DFT results

DFT (PBEsol) gives O-deficient, Ni-doped monoclinic HfO2 (P21/c), 9.38% of cation sites holding Ni and 4.69% of O sites empty for charge neutrality (zero external stress, random alloy modelled by one Hf29Ni3O61 SQS) (remark: not checked against measurements; an electronic state is unsure) a calculated band gap (counting any defect levels) of 0.51 eV. r2SCAN meta-GGA gives a defect pair of Al incorporated on the Si sublattice and a native C interstitial in 4H-SiC (4H polytype, charge +1, Cs symmetry, local vibrational mode: the only one, mainly a stretch of C-C) a harmonic wavenumber of 1830 cm-1, a harmonic wavenumber (¹³C in place of ¹²C at the defect's C) of 1794 cm-1 and a harmonic wavenumber (¹³C in place of ¹²C at a C 1.25 Å from the defect's C) of 1795 cm-1. DD-PBE0 gives interstitial H in amorphous In-Zn oxide (In:Zn = 5:1) (mean over samples) (remark: a learned potential made the glass; not checked against measurements; some of its traps are shallow in r2SCAN, and may ionise in a larger cell) a transition level below conduction band (+1/-1, between each charge's most stable site) of -0.60 eV. RPBE//rev-vdW-DF2 gives the surface reaction CHCHCH_ads → C2H2_ads + CH_ads over Cu(111) an activation barrier from the adsorbed reactant of 1.67 eV. r2SCAN meta-GGA predicts that Ga on Zr's site in Pb2ZrTiO6 (space group R3m) has a Bader charge of the Ga atom (defect charge +1) of 1.98 e and a Bader charge of the Ga atom (defect charge -1) of 1.99 e. HSE06 on r2SCAN+rVV10 geometries gives wurtzite AlN with Mg on 25% of the cation sites and Ta on 12.5% of the cation sites ((0001) film at +2% biaxial strain, one quasi-random Al30Mg12Ta6N48 cell, uniform polarization reversal through the layered hexagonal structure) (remark: not checked against measurements) a switching barrier of 107.4 meV per formula unit. PBE0-D3(BJ)//ωB97X-D3(BJ) predicts that the gas-phase dissociative ionization e⁻ + TiCp(NMe2) → Ti(NMe2)⁺ + Cp + 2 e⁻ (remark: not checked against measurements) has a thermochemical threshold energy at 0 K of 10.15 eV. r2SCAN+rVV10 predicts that polar orthorhombic (Pca21) Hf0.5Zr0.5O2 with Ce on 6.25% of the cation sites ((111) film at +3% biaxial strain, one quasi-random Hf15Zr15Ce2O64 cell, uniform polarization reversal through the tetragonal structure) (remark: the tetragonal structure is no minimum here, so the path may pass by others) has a mean travel of the anions relative to the cations of 0.463 Å and an effective charge of an anion over its travel of -1.92 e. r2SCAN-D4//ωB97X-D3(BJ) gives dissociative electron capture by gaseous MgH(NH2) to form the MgH⁻ anion and neutral NH2 (remark: not checked against measurements) a thermochemical threshold energy at 0 K of 2.66 eV. harmonic transition-state theory on optB88-vdW//rev-vdW-DF2 predicts that formation of cyclo[C(CH2CH3)CH2CH2CH2CHCH]* and H* from cyclo[C(CH2CH3)CH2CH2CH2CH2CH]* on the Mo(110) facet (remark: the same calculation in rev-vdW-DF2 missed its lab check on barriers) has a log10 of the forward rate constant in s⁻¹ (200 °C) of 12.0, a log10 of the forward rate constant in s⁻¹ (300 °C) of 12.2, a log10 of the forward rate constant in s⁻¹ (400 °C) of 12.3, a log10 of the backward rate constant in s⁻¹ (300 °C, per site at unit coverages) of 7.1 and a log10 of the reaction probability per collision from the gas (300 °C) of 0.0. RPBE gives a Ga dangling bond (backed by two As and one O) near the interface of Al2O3 on cation-terminated In0.5Ga0.5As(001) (0.5 Å into the In0.5Ga0.5As from interface 2, the lower cation-terminated (001) face of In0.5Ga0.5As against Al2O3, total charge 0, reaction: Ga-H + H2O → Ga-OH + H2) (remark: one path at one site in one model; an end point may not be fully relaxed; not checked against measurements) an energy of the initial state relative to the neutral passivated site alone and H2O in the gas of 0.23 eV. DFT (PBEsol) gives the (112) twinning boundary in the β polymorph of Ga2O3 (remark: not checked against measurements) a work of separation of 1.54 J/m². HSE06 hybrid DFT predicts that Mo on Si's site in diamond cubic Si (space group Fd-3m) (charge -1, spin 1/2, about D2d symmetry, nucleus: Si with 3 Si at 2.35 to 2.36 Å and 1 Mo at 2.41 Å, 2.41 Å from the atom with the most spin, mean of 4 alike) has a net spin on the atom (in its Voronoi cell) of -0.002 electrons, a net s spin on the atom (in its PAW sphere) of -0.005 electrons, a net p spin on the atom (in its PAW sphere) of -0.015 electrons and a net d spin on the atom (in its PAW sphere) of 0.006 electrons. DFT (PBEsol) predicts that a 4-atom Cu cluster on bare TaC(100) (unreacted with the surface) (remark: the same calculation in r2SCAN+rVV10 missed its lab check) has an energy of the heaped or upright form less the flat-lying form of 0.69 eV. CCSD(T)//ωB97X-D3(BJ) predicts that the oxidative addition reaction W(CO)5 + HCl → WHCl(CO)5 in the gas phase (remark: the same calculation in ωB97M-V missed its lab check on transition metals' reaction enthalpies) has a reaction enthalpy at 298 K of -111.5 kJ/mol. optB88-vdW//rev-vdW-DF2 predicts that the reaction SiI2* → SiI* + I* on Si-terminated CoSi2(111) (remark: the same calculation in rev-vdW-DF2 missed its lab check) has an activation barrier from the adsorbed reactant of 0.22 eV and an energy of the transition state relative to the gas-phase reactant of -2.18 eV.